crystal, space group, case, functional, remark, result
In₂GaP₃, No. 156, applied [11̄00]–[112̄0] shear of +2.4%, GW (G0W0 from PBE), -, theoretical electronic band gap 1.1 eV
TaWS₂Se₂, No. 156, +0.5% isotropic strain within the (0001) plane, PBE+D3(BJ), -, electronic density of states near the Fermi level (within about 0.4 eV) 0.340 states/eV per atom; strain energy per atom 0.651 meV atom⁻¹; average in-plane stress (tensile positive) 1.210 GPa
BaSrAu10, P6/mmm, -, revTPSS, -, electronic density of states near the Fermi level (within about 0.4 eV) 0.372 states/eV per atom
Hg₂O, No. 224, -, DFT-PBE, -, volume per atom 25 Å³ per atom
SbGa₂AlP₄, No. 115, -, r2SCAN+SOC, -, electronic density of states at the Fermi level N(E_F) 0.404 states/eV per atom
GeTiO₄, No. 216, -1.5% isotropic strain within the (001) plane, B3LYP, -, theoretical electronic band gap 6.2 eV
In₃Ag₅O₄, No. 12, -, MACE-MPA-0 (machine-learned potential), -, K_0 32 GPa
Pb2CoCdO4, P4/mmm, -, DFT-PBEsol, -, theoretical electronic band gap 0.0 eV
Mn3Ga, Pm-3n, +1% uniaxial strain along [111], revPBE, doubtful, volume per atom 12 Å³ per atom
cubic Pb₂ScTaO₆, No. 225, -, DFT-PBE, -, formation energy -2.4 eV per atom
NaLaHf₂O₆, No. 123, -, DFT-r2SCAN, -, theoretical electronic band gap 4.2 eV
MgCdZn₂O₄, No. 156, -, DFT-PBE, -, C13 85.28 GPa; C33 181.0 GPa; C44 26.79 GPa; Voigt-Reuss-Hill Poisson ratio ν_VRH 0.367; longitudinal wave velocity of the polycrystalline aggregate 5.506 km/s; transverse acoustic velocity v_T in polycrystalline form 2.522 km/s
InGa₃Se₃S, No. 156, -, optB88-vdW, doubtful: it includes the strain energy of another functional's geometry, formation energy -0.6 eV per atom
Hf₂GeSiO₈, No. 82, -, DFT-PBEsol, -, volume per atom 10 Å³ per atom
SiPb, P63/mmc, -, optB86b-vdW, -, volume per atom 25 Å³ per atom
MoCrC₂, No. 164, with the lattice vectors of MoVC₂, DFT-PBE, -, electronic density of states near the Fermi level (within about 0.2 eV) 0.512 states/eV per atom; mean magnitude of the group velocity on the Fermi surface 2.704 10⁵ m/s